Calculated properties

When Hf_Zr-C_O in monoclinic zirconium(IV) oxide (P2_1/c) (S = 1/2 center of charge +3 and roughly C1 symmetry, on the O site coordinated by 3 Zr at 2.09 Å on average) is calculated with r2SCAN on HSE06 geometries, the net unpaired spin on all carbon atoms combined is 0.52 electrons, the net unpaired spin on all hafnium atoms combined is 0.05 electrons, the net unpaired spin on all oxygen atoms combined is 0.29 electrons and the net unpaired spin on all zirconium atoms combined is 0.15 electrons.
We ran rev-vdW-DF2 on SiH3N(CH3)2 adsorbed on Si-terminated PtSi(011) (axes b < a < c) precovered with 17.7 Pt per nm² (1.58 nm² cell) (remark: an adsorbed state may be short-lived; it may split as it lands) and found that its shortest N–Pt bond length between adsorbate and surface is 2.20 Å, its C–N bond length in the adsorbate is 1.49 Å, its N–Si bond length in the adsorbate is 1.81 Å and its largest Si-H bond length inside the adsorbate is 1.51 Å.
When B on Mg's site next to Ti on Mg's site in MgO (Fm-3m) (charge 0, spin 3/2, about C1 symmetry, nucleus: O with 4 Mg at 1.97 to 2.08 Å and 1 Ti at 2.08 Å, 2.08 Å from the atom with the most spin) is calculated with r2SCAN on HSE06 geometries (remark: a state with opposed spins is lower; the ground state is unsure; in a test radical the isotropic part was over 25% off the all-electron value), the ¹⁷O A_iso is -14.2 MHz and the ¹⁷O dipolar hyperfine coupling T (A∥ = a_iso + 2T) is -2.87 MHz.
When an In atom (bonded to 6 O; 2.89 Å from the defect) at interstitial H (charge -1; as a hydroxyl; nearest metals In at 2.6 Å, In at 2.7 Å, In at 2.7 Å, In at 2.9 Å and In at 2.9 Å) in In2O3 in the amorphous phase is calculated with HSE06 on r2SCAN geometries (remark: such values missed their lab check, which had only other elements; a learned potential made the glass; metals trap two of the electrons, and in HSE06 such forms are almost never as stable as charge +1; includes a lasting rearrangement of the glass), the C_Q(¹¹⁵In) is -265 MHz.
We ran binary-encounter-Bethe (BEB) theory on Hartree-Fock orbitals with an ωB97M-V threshold on gaseous MgCp(NEt2) (name: (cyclopentadienyl)(diethylamido)magnesium) (remark: this method missed its lab check) and found that its peak total electron-impact ionisation cross-section is 26.7 Å².
When the reaction Co(cyclo[C(CHCH3)CHCHCHCH])(EtCp)* → Co(EtCp)* + cyclo[C(CHCH3)CHCHCHCH]* on Si-terminated CoSi2(111) precovered with 16.1 Si per nm² (surface cell area 1.49 nm²) is calculated with optB88-vdW//rev-vdW-DF2 (remark: this method puts whole depositions too far uphill), the reaction energy with each species adsorbed separately is -1.27 eV.
When Nd-substituted polar orthorhombic ZrO2 with Nd on 6.25% of cation sites and 1.56% of the O sites vacant to compensate it ((001) film, -2% biaxial strain, Zr30Nd2O63 SQS cell, homogeneous polarization switching via Pbcm with O crossing the cation planes) is calculated with r2SCAN+rVV10 (remark: not checked against measurements), the transition-state energy for polarization switching, relative to the initial polar state is 116.5 meV per formula unit, the E_reversed − E_initial (dopants fixed in place) is 3.9 meV per formula unit and the Ps along c (ΔP/2) is 64.1 μC cm⁻².
We ran DD-RSH-CAM on Ta_i in ScAl7N8 (Cm) (ordered alloy) (remark: a lower state may be missing; spin-orbit coupling matters here, and is left out; less sure for a partly filled d or f shell; a charge may not be stable; this method missed its lab check) and found that its (1-/2-) CTL above the VBM is 5.70 eV, its (1-/2-) CTL below the CBM is 0.30 eV, its (2-/3-) CTL above the VBM is 5.90 eV and its (2-/3-) CTL below the CBM is 0.10 eV.